Compound & Case & Theory & Remark & Result \\
\hline
Cl-covered Nb(110) (3.3 Cl atoms per nm² on the terrace) & etch step *NbCl3 + *Cl → NbCl4(g) (the Nb is an adatom, and takes Cl from the terrace), 1.23 nm² cell & RPBE//r2SCAN+rVV10 & not checked against measurements; a higher saddle may lie on the way; the saddle may be that of another motion & activation energy barrier 0.33 eV; reverse reaction barrier with the products still adsorbed 0.14 eV \\
clean TiO$_2$-terminated (001) surface of tetragonal SrTiO$_3$ & etch step Br2(g) → Br (on 1 O) + Br (on 1 Ti) (Br2 breaking its Br-Br bond), 1.21 nm² cell & rev-vdW-DF2//r2SCAN+rVV10 & not checked against measurements; a lower path may exist & forward activation barrier starting from the adsorbed reactant 0.28 eV; E$_{TS}$ − E$_{separated}$ reactants -0.43 eV; activation barrier in the reverse direction 0.18 eV \\
glassy La$_2$O$_3$ & reaction La-O + NH3 → La-NH2 + H-O of one molecule with one La-O bond, at one 2.36 Å bond picked as typical, with the attacked La bonded to 6 O, and the leaving O to 4 La at angles of 100°, 120° and 133° to the bond & r2SCAN on r2SCAN+rVV10 geometries & barely checked against measurements; a learned potential made the glass; other bonds change too; probably about 0.2 eV too low, to judge by coupled cluster on molecules; the search is unsure in glasses with a metal; includes the molecule's move from another atom, where it may react more easily; the attacked bond doesn't fully break; a higher saddle may lie on the way & E$_{TS}$ − E(lowest state of the molecule beside the bond) 0.78 eV \\
(0001) surface of fluorinated α-Al$_2$O$_3$, 15.3 F atoms/nm² & ligand transfer F* + SiCl(CH3)3 → Cl* + SiF(CH3)3, which hands Cl to a top Al atom (originally bonded to 3 O and 3 F), 1.37 nm² cell & r2SCAN+rVV10 & this method missed its lab check on barriers; a lower path may exist; a surface atom is also pulled from its site & forward activation barrier starting from the adsorbed reactant 2.80 eV; E$_{TS}$ − E$_{separated}$ reactants 2.48 eV; reverse barrier height referenced to an intermediate 2.70 eV; overall barrier height with desorption, max(E$_j$ − E$_i$) for state j after state i 2.80 eV \\
α-cristobalite SiO$_2$(101) with 4.9 Q3 silanols (single Si-OH) per nm² & reaction O-H* + CoCp(CO)2 → O-Co(CO)2* + CpH (first ligand exchange), 1.63 nm² cell & RPBE//r2SCAN+rVV10 & r2SCAN+rVV10 missed its lab check on barriers; a spin crossing wasn't calculated & surface reaction barrier from the adsorbed reactant, E$_{act}$ 2.14 eV; E$_{TS}$ − E(separated reactants) 2.18 eV; reverse activation barrier measured from the adsorbed final state 0.63 eV; overall kinetic barrier for reaction and desorption (largest cumulative climb between any state and a later one) 2.18 eV \\
Si$_3$N$_4$ (amorphous, surface NH$_2$: 4.3 nm⁻², surface NH: 4.3 nm⁻²) & etch step (*N)2(*NH)Si(OH) + H2O(g) + H2O(g) → (*N)2Si(OH)2···*NH2 + H2O(g) (H2O adding across the Si-N back bond (to *NH), with a second H2O as the proton's relay), at the Si that starts bonded to O at 1.64, N at 1.71, N at 1.79 and N at 1.86 Å, 1.16 nm² cell & r2SCAN+rVV10 & this method missed its lab check on barriers; a lower path may exist; its edge-sharing tetrahedra may be unusually reactive; one patch of a glass that a learned potential made; one site of one small amorphous model; other bonds change too; the surface is metastable, as it has a lower form & E(TS) − E(adsorbed reactants) 1.77 eV; energy of the transition state with respect to the infinitely separated reactants 0.35 eV; E(TS) − E(adsorbed products) 3.61 eV \\
bare NiO(100) & ligand transfer O* + SOCl2 → O-SOCl* + Cl*, which hands Cl to a top Ni atom (originally bonded to 5 O), 1.38 nm² cell & r2SCAN+rVV10 & not checked against measurements; a higher saddle may lie on the way; a surface atom is also pulled from its site; the saddle covers only a later part of the step; the saddle may be that of another motion & forward activation barrier starting from the adsorbed reactant 0.79 eV \\
H-covered GaN(0001) surface & reaction SiH2Cl2(g) + H* → SiH2Cl* + HCl(g) (exchange with a surface group; the molecule's Cl atom bonds to the surface group's H atom, and the rest of the molecule stays on the surface) at a surface Ga atom, H on three top atoms in four, 1.05 nm² cell & HSE06-D3(BJ)//r2SCAN+rVV10 & not checked against measurements & E$_a$ from an intermediate 1.06 eV; E$_{TS}$ − E(separated reactants) 0.01 eV; E$_b$,rev from an intermediate state 0.65 eV; overall kinetic barrier for reaction and desorption (largest cumulative climb between any state and a later one) 1.55 eV \\